Computed values

Formula  Symmetry  Case  Theory  Computed band gap [eV]  expt.
silver zinc chloride (Ag2ZnCl4)  I-42m, No. 121  -  DFT-PBEsol  2.20  -
ordered CdS0.25Se0.75  Pm, No. 6  (001) biaxial strain, ε = -0.8%  GW (G0W0 from HSE06)  1.76  -
Sr3STe2  I4/mmm, No. 139  -  MN15  3.58  -
infinite-layer BaCuO2  -  -  OFR2  0.00  -
scandium indium aluminum nitride (ScInAlN3)  P3m1, No. 156  (0001) biaxial strain, ε = +2%  OFR2  1.84  -
intermetallic Zr2AgAl  P4/mmm, No. 123  ε_[110] = +0.5%, uniaxial  MS-B86bl  0.00  -
ordered Sn0.25Ge0.125Si0.625  P-42m, No. 111  ε_[110] = +1.5%, uniaxial  DFT-r2SCAN  0.32  -
intermetallic Ti2PtPdIn2  P-6m2, No. 187  -  PBEsol+SOC  0.00  -
Ga3AlBSb5  R3m, No. 160  -  DFT-HSE06  0.00  -
copper silver aluminum bromide (CuAgAl2Br8)  C2, No. 5  -  DFT-HSE06  3.98  -
herzenbergite (SnS)  -  (100) biaxial strain, ε = +2%  HSEsol  1.62  unstrained SnS (herzenbergite, Pnma): band gap 1.1 eV (indirect)
ordered Ga0.5Al1.5PBi  R3m, No. 160  (0001) biaxial strain, ε = +1.5%  DFT-PBEsol  0.00  -
AlB2N3  P3m1, No. 156  under biaxial strain of +2% in the (11-20) plane, other dimensions fixed  GW (G0W0 from r2SCAN)  4.66  -
WS3  P4/ncc  -  MS0  1.26  -
intermetallic Cu3Ag  I4/mmm, No. 139  keeping the Pd3Ag lattice  DFT-HSE06  0.00  -
ScSbO4  Cmmm, No. 65  -  DFT-HSE06  3.38  -
Hg2Mn2S3Te  Pm  -  HSEsol  0.56  -
V4GePN2  P-6m2, No. 187  -  PBEsol+DMFT  0.00  -
niobium vanadium sulfide (Nb3VS10)  Pm, No. 6  -  mTASK  0.74  -
nickel sulfide (Ni2S)  Cmcm, No. 63  -  optB86b-vdW  0.00  -
silver sodium yttrium chloride (AgNa2YCl6)  R3, No. 146  -  SOGGA11-X  7.30  -
calcium magnesium silicide (Ca5Mg3Si4)  P-43m, No. 215  -  DFT-HSE06  1.17  -
intermetallic LiTiRhPb  F-43m, No. 216  at a pressure of 2.5 GPa  HLE16  0.80  -
SiBr3  R-3, No. 148  at a pressure of 4 GPa  GW (G0W0 from HSE06)  6.32  -
intermetallic CoPt2Al4  R-3m, No. 166  under biaxial strain of +2.4% in the (0001) plane, other dimensions fixed  DFT-HSE06  0.00  -
zirconium nickel silicide (ZrNiSi2)  P4mm, No. 99  -  PBEsol+DMFT  0.00  -
ordered Ba0.5Sr0.5LaAg4  Immm, No. 71  -  DFT-HSE06  0.00  -
intermetallic Zr3Ru2NiGa3  P-62m, No. 189  -  DFT-HSE06  0.00  -
KTl2InBr4  P2/m  -2.4% biaxial strain in the (100) plane, other dimensions held  DFT-PBEsol  1.30  -
ordered SnS0.5Te0.5  Pmn21, No. 31  -  DSH  0.72  -
ordered Mg0.75Hg0.25S  P-43m, No. 215  under biaxial strain of +3% in the (110) plane, other dimensions fixed  DD-r2SCANH+SOC  3.37  -
yttrium aluminum nitride (YAlN2)  P3m1, No. 156  -  GW (G0W0 from PBE)  2.70  -